Simulation summary

* Pd8Zn2As [Immm], neutral palladium monovacancy (V_Pd) (next to 8 Pd and 4 Zn), 33-atom host supercell: PBEsol density of states within about 0.4 eV of the Fermi energy 0.451 states/eV per atom
* V2NiCu [P4/mmm]: r²SCAN density of states within about 0.4 eV of the Fermi energy 0.976 states/eV per atom
* Pd3As [P1]: PBEsol density of states within about 0.4 eV of the Fermi energy 0.426 states/eV per atom
* RuCo2Ni3Al6 [I4mm], neutral Al vacancy (site 2 of 3), 24-atom cell: rMS-RPBEl density of states within about 0.4 eV of the Fermi energy 0.377 states/eV per atom, electron spin polarization in an energy window around EF 20.42 %, net spin magnetisation per cell 3.227 μB, largest single-site spin moment (m_max) 0.871 μB
* Ca2CuGa3Al4 [P-4m2]: N12 density of states within about 0.4 eV of the Fermi energy 0.296 states/eV per atom
* BaRh2In9 [P6/mmm], silver atom occupying a rhodium lattice site (Ag_Rh), on 1 of 4 sublattice sites: r²SCAN density of states within about 0.4 eV of the Fermi energy 0.352 states/eV per atom
* Rh3Al4 [R-3m], neutral aluminum monovacancy (V_Al) (13-fold site), 28-atom host supercell: PBEsol density of states within about 0.4 eV of the Fermi energy 0.444 states/eV per atom
* C38-type MnAlGe, tin atom occupying a germanium lattice site (Sn_Ge), 25% Sn-doped: mBEEF density of states within about 0.4 eV of the Fermi energy 0.408 states/eV per atom, electron spin polarization in an energy window around EF 14.83 %, net spin magnetisation per cell 8.877 μB, largest single-site spin moment (m_max) 2.403 μB
* Rb2PdAgF6 [I4/mmm]: HSE06 (remark: doubtful: a missing or small moment may come from starting with too little spin, or none) density of states within about 0.4 eV of the Fermi energy 0.214 states/eV per atom
* ordered W0.5Mo0.5Te2 [Pmn2_1], arsenic atom occupying a tellurium lattice site (As_Te) (site 1 of 4), 6.25% As-doped: rev-vdW-DF2 density of states within about 0.4 eV of the Fermi energy 0.323 states/eV per atom
* Pt4Cu2Al9 [P3m1]: HSE12s density of states within about 0.4 eV of the Fermi energy 0.171 states/eV per atom
* ordered Hf0.5Zr0.25Ti0.25N [R-3m], molybdenum atom occupying a hafnium lattice site (Mo_Hf), on 1 of 8 sublattice sites: HISS density of states within about 0.4 eV of the Fermi energy 0.271 states/eV per atom
* Yb4Bi3 [I-43d], neutral ytterbium monovacancy (V_Yb), 28-atom host supercell: PBEsol (remark: doubtful: the average over energy may be far from the value at the Fermi level itself, and can even change the other way) density of states within about 0.4 eV of the Fermi energy 7.901 states/eV per atom
* SrRh2Ga2 [Cmme], aluminum atom occupying a gallium lattice site (Al_Ga) (4-fold site), on 1 of 12 sublattice sites: HSE06 density of states within about 0.4 eV of the Fermi energy 0.319 states/eV per atom
* TaFePt14 [P4/mmm], neutral nitrogen interstitial defect (N_i), 32-atom host supercell: r²SCAN density of states within about 0.4 eV of the Fermi energy 0.884 states/eV per atom, electron spin polarization in an energy window around EF -3.56 %, net spin magnetisation per cell 10.24 μB, largest single-site spin moment (m_max) 3.593 μB
* Ta4AlS8 [I-4m2], neutral sulfur monovacancy (V_S) (3-fold site), 26-atom host supercell: r²SCAN density of states within about 0.4 eV of the Fermi energy 0.309 states/eV per atom
* PdPtGe [P63mc], neutral Ge vacancy, 36-atom cell: HSE06 density of states within about 0.4 eV of the Fermi energy 0.292 states/eV per atom
* Hf4Co7Ge6 [Im-3m], cadmium atom occupying a germanium lattice site (Cd_Ge), 8.33% Cd-doped: WC density of states within about 0.4 eV of the Fermi energy 0.461 states/eV per atom
* HfTi2C2N [P3m1]: vdW-DF2 density of states within about 0.4 eV of the Fermi energy 0.236 states/eV per atom
* Fe5Al4Si [P4/mmm], neutral antisite iron on the aluminum sublattice (Fe_Al) (14-fold site), 40-atom host supercell: r²SCAN density of states within about 0.4 eV of the Fermi energy 0.763 states/eV per atom, electron spin polarization in an energy window around EF -37.98 %, net spin magnetisation per cell 14.86 μB, largest single-site spin moment (m_max) 2.662 μB
* Co4NiCu [R3]: r²SCAN density of states within about 0.4 eV of the Fermi energy 0.819 states/eV per atom, electron spin polarization in an energy window around EF -69.51 %, largest single-site spin moment (m_max) 1.943 μB
* PtPd3P [C2/m]: N12 density of states within about 0.4 eV of the Fermi energy 0.474 states/eV per atom
* Sc3C2 [R-3c]: HISS density of states within about 0.4 eV of the Fermi energy 0.533 states/eV per atom
* Nb2Ir2In [P4/mbm], tin atom occupying an indium lattice site (Sn_In), on 1 of 6 sublattice sites: TM density of states within about 0.4 eV of the Fermi energy 0.521 states/eV per atom